Computed values

We ran PBEsol on LaCoO3 (lanthanum cobaltite) (R-3c) and found that its density is 7.56 g/cc and its density of states at the Fermi energy is 0.32 per eV per atom. Experiment gives it a density of 7.3 g/cm³ (perovskite, from unit-cell volume).
When Mn2Sb2Te5 (P63/mmc) is calculated with r2SCAN, the density is 6.09 g/cc, the energy relative to competing phases is 17 meV atom⁻¹ and the crystal binding energy relative to isolated atoms is 2.86 eV/atom.
When LiLa4AuO8 (Cmmm) is calculated with r2SCAN, the density is 7.13 g/cc, the energy relative to competing phases is -25 meV atom⁻¹ and the crystal binding energy relative to isolated atoms is 6.08 eV/atom.
We ran r²SCAN+rVV10 on Ac2S3 (actinium sulfide) (Pnma) and found that its density is 6.60 g/cc, its energy relative to competing phases is 9 meV atom⁻¹ and its crystal binding energy relative to isolated atoms is 5.93 eV/atom. Measurements on Ac2S3 (bcc, I-43d) find a density of 6.75 g/cm³.
When MoVKO6 (P-1) is calculated with r²SCAN+rVV10, the density is 3.62 g/cc, the energy relative to competing phases is 5 meV atom⁻¹ and the crystal binding energy relative to isolated atoms is 5.59 eV/atom.
We ran r²SCAN+rVV10 on PbThF6 (P-62c) and found that its density is 7.26 g/cc, its energy relative to competing phases is 42 meV atom⁻¹ and its crystal binding energy relative to isolated atoms is 5.57 eV/atom.
When AlNiSc (Cmcm) is calculated with PBE, the density is 4.62 g/cc, the energy relative to competing phases is 27 meV atom⁻¹, the crystal binding energy relative to isolated atoms is 4.71 eV/atom and the density of states at the Fermi energy is 0.70 per eV per atom.
When CoGdC (P42/mmc) is calculated with r2SCAN, the density is 8.06 g/cc, the energy relative to competing phases is -11 meV atom⁻¹, the crystal binding energy relative to isolated atoms is 5.74 eV/atom and the density of states at the Fermi energy is 0.49 per eV per atom.